According to r²SCAN, a 2D slab of ordered Sn0.6Ge0.4Se2 in C2/m (1-layer-thick film) has an E_vac − E_CBM of 5.6 eV.
At the r2SCAN+D3(BJ)-ATM level, the (11-20) surface plane of Ga2In2N3As in R3m (8.9 Å thick film) shows an E_vac − E_CBM of 4.6 eV.
At the LDA level, a 2D slab of diindium pentatelluride (In2Te5) in C2/m (4-layer) shows an E_vac − E_CBM of 4.4 eV.
At the r²SCAN level, the (100) surface of InAlN2 in Pna21 (8.6 Å film) shows an E_vac − E_CBM of 4.1 eV.
At the r²SCAN level, the (11-20) surface plane of CuCs5Sb2 in R-3m (15.9 Å thick film) shows an E_vac − E_CBM of 1.5 eV.
According to r²SCAN, the (001) surface plane of perovskite calcium metaplumbate (5.7 Å thick film) has an E_vac − E_CBM of 4.2 eV.
According to rVV10, a 2D slab of ZnPbTe2 in R3m (1-layer-thick film) (remark: doubtful) has an E_vac − E_CBM of 4.5 eV.
According to GGA-PBEsol, the (010) surface plane of In4NP2As in Cm (4.0 Å thick film) has an E_vac − E_CBM of 3.8 eV.
At the GGA-PBEsol level, a 2D slab of Sn2ZrS2Se4 (remark: doubtful) shows an E_vac − E_CBM of 5.6 eV.
According to r²SCAN, the (001) surface plane of rocksalt sodium hydride (11.9 Å thick film) has an E_vac − E_CBM of 0.6 eV.
According to GGA-PBEsol, the (11-20) surface of Ga3PSb2 in P3m1 (6.3 Å film) has an E_vac − E_CBM of 4.8 eV.
According to MS1, the (110) surface of ZrCuGaSe3 in Cmcm (10.8 Å film) has an E_vac − E_CBM of 4.1 eV.